Relaxed structures from a DFT study of CH3NH adsorbed on Al-terminated Ni2Al3(10-11)

They can include metastable forms and reference structures, such as a clean host or a free molecule. Learned potentials proposed many of the starting structures, and made any amorphous part.

A slab (Al60CH4NNi30), relaxed in rev-vdW-DF2 with the first 50 atoms held:
96
Lattice="11.7163 0 0 -5.5533 10.3166 0 0 0 25" pbc="T T F"
Al 5.361 1.13 6
Al 1.908 3.193 6
Al -1.546 5.256 6
Al 6.716 7.32 6
Al 3.262 9.383 6
Al 2.685 0.572 6.107
Al 8.154 1.882 6.054
Al -0.769 2.635 6.107
Al 4.7 3.946 6.054
Al 7.493 4.698 6.107
Al 1.246 6.009 6.054
Al 4.039 6.762 6.107
Al -2.208 8.072 6.054
Al 0.585 8.825 6.107
Al 6.055 10.136 6.054
Ni 9.837 0.777 7.418
Ni 6.383 2.841 7.418
Ni 2.929 4.904 7.418
Ni -0.524 6.967 7.418
Ni -3.978 9.031 7.418
Ni 7.162 0.221 7.528
Ni 3.708 2.284 7.528
Ni 0.254 4.348 7.528
Ni -3.2 6.411 7.528
Ni 5.063 8.474 7.528
Al 2.598 0.427 8.839
Al -0.856 2.49 8.839
Al 7.407 4.553 8.839
Al 3.953 6.617 8.839
Al 0.499 8.68 8.839
Al 5.391 1.179 8.892
Al 8.184 1.932 8.946
Al 1.937 3.243 8.892
Al 4.73 3.995 8.946
Al -1.517 5.306 8.892
Al 1.276 6.059 8.946
Al 6.746 7.369 8.892
Al -2.178 8.122 8.946
Al 3.292 9.433 8.892
Al 6.085 10.185 8.946
Ni 7.074 0.074 10.257
Ni 3.62 2.138 10.257
Ni 0.166 4.201 10.257
Ni -3.287 6.264 10.257
Ni 4.975 8.328 10.257
Ni 0.945 1.582 10.366
Ni 9.207 3.645 10.366
Ni 5.753 5.708 10.366
Ni 2.299 7.771 10.366
Ni -1.155 9.835 10.366
Al 8.113 1.81 11.632
Al 4.667 3.866 11.636
Al -2.259 8.002 11.645
Al 2.612 0.436 11.71
Al -0.839 2.546 11.747
Al 1.985 3.285 11.728
Al 7.422 4.558 11.714
Al 1.187 5.92 11.655
Al 3.984 6.658 11.733
Al 0.498 8.692 11.705
Al 3.301 9.49 11.721
Al 5.995 10.03 11.685
Al 5.419 1.217 11.781
Al -1.508 5.353 11.784
Al 6.782 7.407 11.78
Ni 0.836 1.431 13.116
Ni 9.895 0.833 13.173
Ni 2.971 4.979 13.23
Ni 5.643 5.531 13.222
Ni 2.204 7.591 13.174
Ni -1.272 9.631 13.241
Ni 6.445 2.933 13.288
Ni 9.103 3.424 13.295
Ni -0.477 7.05 13.291
Ni -3.961 9.149 13.329
Al 7.973 1.483 14.349
Al 2.724 0.703 14.432
Al 1.812 3.227 14.39
Al 4.5 3.641 14.393
Al 7.596 4.897 14.426
Al -2.466 7.674 14.378
Al 0.7 8.943 14.43
Al 3.415 9.288 14.377
Al 5.343 1.115 14.492
Al -1.433 5.139 14.486
Al 1.144 5.818 14.471
Al 4.003 6.711 14.543
Al 6.537 7.438 14.476
Al -0.787 2.49 14.651
Al 5.979 10.141 14.67
N -0.42 1.177 16.149
H 0.499 1.431 16.537
H 9.368 0.689 16.871
C 10.358 0.963 17.272
H 10.691 0.142 17.926
H 10.242 1.876 17.877

A slab (Al60CH4NNi30), relaxed in rev-vdW-DF2 with the first 50 atoms held:
96
Lattice="11.7163 0 0 -5.5533 10.3166 0 0 0 25" pbc="T T F"
Al 5.361 1.13 6
Al 1.908 3.193 6
Al -1.546 5.256 6
Al 6.716 7.32 6
Al 3.262 9.383 6
Al 2.685 0.572 6.107
Al 8.154 1.882 6.054
Al -0.769 2.635 6.107
Al 4.7 3.946 6.054
Al 7.493 4.698 6.107
Al 1.246 6.009 6.054
Al 4.039 6.762 6.107
Al -2.208 8.072 6.054
Al 0.585 8.825 6.107
Al 6.055 10.136 6.054
Ni 9.837 0.777 7.418
Ni 6.383 2.841 7.418
Ni 2.929 4.904 7.418
Ni -0.524 6.967 7.418
Ni -3.978 9.031 7.418
Ni 7.162 0.221 7.528
Ni 3.708 2.284 7.528
Ni 0.254 4.348 7.528
Ni -3.2 6.411 7.528
Ni 5.063 8.474 7.528
Al 2.598 0.427 8.839
Al -0.856 2.49 8.839
Al 7.407 4.553 8.839
Al 3.953 6.617 8.839
Al 0.499 8.68 8.839
Al 5.391 1.179 8.892
Al 8.184 1.932 8.946
Al 1.937 3.243 8.892
Al 4.73 3.995 8.946
Al -1.517 5.306 8.892
Al 1.276 6.059 8.946
Al 6.746 7.369 8.892
Al -2.178 8.122 8.946
Al 3.292 9.433 8.892
Al 6.085 10.185 8.946
Ni 7.074 0.074 10.257
Ni 3.62 2.138 10.257
Ni 0.166 4.201 10.257
Ni -3.287 6.264 10.257
Ni 4.975 8.328 10.257
Ni 0.945 1.582 10.366
Ni 9.207 3.645 10.366
Ni 5.753 5.708 10.366
Ni 2.299 7.771 10.366
Ni -1.155 9.835 10.366
Al 8.099 1.794 11.632
Al -2.253 7.989 11.635
Al 6 10.056 11.62
Al 2.618 0.459 11.696
Al -0.843 2.505 11.696
Al 4.654 3.863 11.651
Al 7.424 4.594 11.739
Al 1.184 5.924 11.654
Al 3.969 6.629 11.722
Al 6.763 7.426 11.745
Al 0.513 8.695 11.723
Al 5.414 1.219 11.768
Al 1.963 3.286 11.768
Al -1.505 5.338 11.812
Al 3.311 9.461 11.765
Ni 9.889 0.832 13.232
Ni 0.83 1.397 13.18
Ni 9.099 3.466 13.151
Ni 2.193 7.572 13.21
Ni -3.936 9.152 13.198
Ni -1.263 9.651 13.194
Ni 6.434 2.914 13.276
Ni 2.968 4.982 13.282
Ni 5.653 5.503 13.259
Ni -0.492 7.036 13.305
Al 2.724 0.643 14.446
Al 8.021 1.612 14.4
Al -0.752 2.672 14.434
Al 4.519 3.643 14.426
Al 1.065 5.726 14.44
Al 6.75 7.302 14.424
Al -2.404 7.826 14.382
Al 5.888 9.834 14.39
Al 5.368 1.093 14.467
Al 1.875 3.165 14.476
Al 4.094 6.832 14.483
Al 0.615 8.87 14.479
Al 3.241 9.36 14.47
Al 7.514 4.682 14.553
Al -1.584 5.214 14.595
N 8.776 4.832 16.072
H 9.015 3.871 16.36
H -3.351 6.686 16.999
C 8.583 5.647 17.29
H 7.737 5.277 17.891
H -2.224 5.644 17.912

A slab (Al60CH4NNi30), relaxed in rev-vdW-DF2 with the first 50 atoms held:
96
Lattice="11.7163 0 0 -5.5533 10.3166 0 0 0 25" pbc="T T F"
Al 5.361 1.13 6
Al 1.908 3.193 6
Al -1.546 5.256 6
Al 6.716 7.32 6
Al 3.262 9.383 6
Al 2.685 0.572 6.107
Al 8.154 1.882 6.054
Al -0.769 2.635 6.107
Al 4.7 3.946 6.054
Al 7.493 4.698 6.107
Al 1.246 6.009 6.054
Al 4.039 6.762 6.107
Al -2.208 8.072 6.054
Al 0.585 8.825 6.107
Al 6.055 10.136 6.054
Ni 9.837 0.777 7.418
Ni 6.383 2.841 7.418
Ni 2.929 4.904 7.418
Ni -0.524 6.967 7.418
Ni -3.978 9.031 7.418
Ni 7.162 0.221 7.528
Ni 3.708 2.284 7.528
Ni 0.254 4.348 7.528
Ni -3.2 6.411 7.528
Ni 5.063 8.474 7.528
Al 2.598 0.427 8.839
Al -0.856 2.49 8.839
Al 7.407 4.553 8.839
Al 3.953 6.617 8.839
Al 0.499 8.68 8.839
Al 5.391 1.179 8.892
Al 8.184 1.932 8.946
Al 1.937 3.243 8.892
Al 4.73 3.995 8.946
Al -1.517 5.306 8.892
Al 1.276 6.059 8.946
Al 6.746 7.369 8.892
Al -2.178 8.122 8.946
Al 3.292 9.433 8.892
Al 6.085 10.185 8.946
Ni 7.074 0.074 10.257
Ni 3.62 2.138 10.257
Ni 0.166 4.201 10.257
Ni -3.287 6.264 10.257
Ni 4.975 8.328 10.257
Ni 0.945 1.582 10.366
Ni 9.207 3.645 10.366
Ni 5.753 5.708 10.366
Ni 2.299 7.771 10.366
Ni -1.155 9.835 10.366
Al 4.646 3.879 11.636
Al 1.203 5.938 11.632
Al 6.017 10.057 11.645
Al 2.599 0.443 11.709
Al 5.406 1.242 11.729
Al 8.104 1.788 11.655
Al -0.845 2.495 11.705
Al 7.428 4.601 11.733
Al -1.471 5.341 11.721
Al 3.95 6.633 11.714
Al -2.272 7.969 11.685
Al 0.54 8.721 11.747
Al 1.957 3.285 11.781
Al 6.762 7.42 11.779
Al 3.329 9.462 11.785
Ni -1.236 9.668 13.115
Ni 0.82 1.382 13.241
Ni 6.43 2.913 13.23
Ni 9.093 3.476 13.174
Ni 5.649 5.527 13.222
Ni -0.503 7.044 13.173
Ni 9.887 0.858 13.291
Ni 2.981 5.002 13.288
Ni 2.154 7.575 13.295
Ni -3.882 9.102 13.329
Al 2.782 0.669 14.431
Al 5.436 1.062 14.39
Al -0.72 2.792 14.43
Al 4.527 3.624 14.393
Al -1.704 5.346 14.377
Al 0.982 5.661 14.351
Al 4.166 6.946 14.426
Al 5.826 9.719 14.378
Al 8.034 1.702 14.471
Al 1.903 3.171 14.492
Al 7.465 4.642 14.543
Al 6.904 7.218 14.476
Al 3.105 9.428 14.486
Al -2.167 8.008 14.669
Al 0.466 8.741 14.652
N -0.866 8.443 16.149
H -1.078 9.374 16.535
H -0.392 6.513 16.875
C -0.614 7.517 17.273
H -1.496 7.428 17.927
H 0.246 7.845 17.878

A slab (Al60CH4NNi30), relaxed in rev-vdW-DF2 with the first 50 atoms held:
96
Lattice="11.7163 0 0 -5.5533 10.3166 0 0 0 25" pbc="T T F"
Al 5.361 1.13 6
Al 1.908 3.193 6
Al -1.546 5.256 6
Al 6.716 7.32 6
Al 3.262 9.383 6
Al 2.685 0.572 6.107
Al 8.154 1.882 6.054
Al -0.769 2.635 6.107
Al 4.7 3.946 6.054
Al 7.493 4.698 6.107
Al 1.246 6.009 6.054
Al 4.039 6.762 6.107
Al -2.208 8.072 6.054
Al 0.585 8.825 6.107
Al 6.055 10.136 6.054
Ni 9.837 0.777 7.418
Ni 6.383 2.841 7.418
Ni 2.929 4.904 7.418
Ni -0.524 6.967 7.418
Ni -3.978 9.031 7.418
Ni 7.162 0.221 7.528
Ni 3.708 2.284 7.528
Ni 0.254 4.348 7.528
Ni -3.2 6.411 7.528
Ni 5.063 8.474 7.528
Al 2.598 0.427 8.839
Al -0.856 2.49 8.839
Al 7.407 4.553 8.839
Al 3.953 6.617 8.839
Al 0.499 8.68 8.839
Al 5.391 1.179 8.892
Al 8.184 1.932 8.946
Al 1.937 3.243 8.892
Al 4.73 3.995 8.946
Al -1.517 5.306 8.892
Al 1.276 6.059 8.946
Al 6.746 7.369 8.892
Al -2.178 8.122 8.946
Al 3.292 9.433 8.892
Al 6.085 10.185 8.946
Ni 7.074 0.074 10.257
Ni 3.62 2.138 10.257
Ni 0.166 4.201 10.257
Ni -3.287 6.264 10.257
Ni 4.975 8.328 10.257
Ni 0.945 1.582 10.366
Ni 9.207 3.645 10.366
Ni 5.753 5.708 10.366
Ni 2.299 7.771 10.366
Ni -1.155 9.835 10.366
Al 4.652 3.858 11.642
Al 1.191 5.929 11.62
Al -2.264 7.983 11.623
Al 2.616 0.468 11.739
Al 8.089 1.799 11.656
Al -0.84 2.503 11.723
Al 7.42 4.566 11.725
Al 3.973 6.65 11.696
Al 0.509 8.689 11.685
Al 6.009 10.054 11.652
Al 5.4 1.21 11.815
Al 1.955 3.296 11.751
Al -1.498 5.336 11.767
Al 6.767 7.407 11.769
Al 3.317 9.479 11.767
Ni -1.266 9.645 13.146
Ni 9.101 3.446 13.216
Ni 2.973 5.027 13.192
Ni 5.643 5.524 13.192
Ni -0.473 7.024 13.234
Ni 2.187 7.591 13.179
Ni 9.876 0.859 13.283
Ni 0.851 1.381 13.257
Ni 6.408 2.905 13.312
Ni -3.935 9.099 13.275
Al 7.97 1.599 14.444
Al 1.95 3.177 14.438
Al 4.509 3.719 14.406
Al 1.08 5.707 14.385
Al 4.072 6.826 14.45
Al -2.358 7.782 14.377
Al 0.611 8.877 14.409
Al 5.879 9.845 14.43
Al 2.701 0.525 14.546
Al -0.706 2.705 14.486
Al 7.52 4.744 14.48
Al -1.563 5.231 14.473
Al 6.706 7.284 14.469
Al 3.243 9.353 14.473
Al 5.319 1.073 14.602
N 3.925 0.834 16.08
H 3.705 1.742 16.504
H -1.212 9.164 16.7
C -1.443 10.144 17.15
H 4.952 0.096 17.807
H -2.354 10.033 17.759
